Calculated properties

- amorphous Si₃N₄ surface with 4.3 NH₂ and 4.3 NH groups per nm², C atom (in a molecule with no bond to the surface; bonded to 2 H, O and C) of intact adsorbed EtOH, θ = 0.86 nm⁻²: r²SCAN ΔSCF on r²SCAN+rVV10 geometries (remark: not checked against measurements; one small patch, and a learned potential made the glass; the surface is metastable, as it has a lower form) C 1s binding energy shift relative to gas-phase C2H5OH (C bonded to 2 H, O and C) -1.50 eV, initial-state part of the C 1s shift (relative to C bonded to 2 H, O and C in gaseous EtOH) -0.30 eV, final-state (screening) part of the C 1s shift (relative to C bonded to 2 H, O and C in gaseous EtOH) -1.20 eV
- Mo(110), with half a layer of O in threefold hollows (2×1), C atom (bonded to 3 H and N; one of 4 alike) of intact adsorbed Hf(NEtMe)4, coverage 0.55 per nm²: r²SCAN ΔSCF on r²SCAN+rVV10 geometries (remark: not checked against measurements; at best metastable, as a reacted form is lower) core-level C 1s binding-energy shift (relative to C bonded to 3 H and N in gaseous Hf(NEtMe)4, a mean over 4 such atoms, after adding the adsorbate-free surface's work function) -0.73 eV, initial-state part of the C 1s shift (relative to C bonded to 3 H and N in gaseous Hf(NEtMe)4, a mean over 4 such atoms, after adding the adsorbate-free surface's work function) 1.21 eV, final-state (screening) part of the C 1s shift (relative to C bonded to 3 H and N in gaseous Hf(NEtMe)4, a mean over 4 such atoms, after adding the adsorbate-free surface's work function) -1.94 eV
- Si₀.₅Ge₀.₅(100) with OH and H coadsorbed at the Si and Ge sites, respectively, of every dimer, on alternate sides of the row, C atom (in C5H2F6O2; bonded to O and 2 C) of reacted hexafluoroacetylacetone (enol) (inserted into a surface Ge-Si bond), θ = 0.82 nm⁻²: r²SCAN ΔSCF on r²SCAN+rVV10 geometries (remark: not checked against measurements; one random arrangement of the alloy; other products may be lower; less sure, as electrons probably drifted into a level that the hole pulls down) XPS chemical shift of C 1s referenced to C bound to O and 2 C in gaseous Hhfac, with bond lengths to heavy atoms of 1.31, 1.36 and 1.52 Å -3.25 eV, final-state (screening) part of the C 1s shift (relative to C bonded to O and 2 C in gaseous Hhfac, 1.31, 1.36 and 1.52 Å from its heavy neighbours) -1.61 eV
- bare Ru(0001) surface, C atom (bonded to H, 2 C and Pt) of intact adsorbed Pt(MeCp)Me3, θ = 0.99 nm⁻²: r²SCAN ΔSCF on r²SCAN+rVV10 geometries (remark: not checked against measurements; partly dissociated, with a bond stretched by over 18%; at best metastable, as a reacted form is lower) core-level C 1s binding-energy shift (relative to C bonded to H, 2 C and Pt in gaseous Pt(MeCp)Me3, 1.41, 1.43 and 2.33 Å from its heavy neighbours, after adding the adsorbate-free surface's work function) -1.40 eV, initial-state part of the C 1s shift (relative to C bonded to H, 2 C and Pt in gaseous Pt(MeCp)Me3, 1.41, 1.43 and 2.33 Å from its heavy neighbours, after adding the adsorbate-free surface's work function) 0.91 eV, final-state (screening) part of the C 1s shift (relative to C bonded to H, 2 C and Pt in gaseous Pt(MeCp)Me3, 1.41, 1.43 and 2.33 Å from its heavy neighbours, after adding the adsorbate-free surface's work function) -2.31 eV